First-principles data

Q: What does RPBE//r²SCAN+rVV10 give for the etch step (*N)2(*NH)SiF + Cl(g) → (*N)2SiClF + *NH• (Cl• breaking the Si-N back bond (to *NH), from the Si side) on β-Si3N4(0001) with 6.0 F and 6.0 NH per nm² (1.50 nm² cell) (remark: not checked against measurements; other bonds change too; without the halogen atom's spin-orbit coupling)?
A: The reaction energy from the separated reactants to the product is 3.83 eV.

Task: estimate the optB88-vdW//rev-vdW-DF2 result for HCHO* → CH<sub>2</sub>* + O* on Ru(0001) with 1.9 chd per nm² (1.59 nm² cell, chd: 1,3-cyclohexadiene) (remark: not checked against measurements).
Answer: reaction energy at infinite separation of the adsorbed species -0.95 eV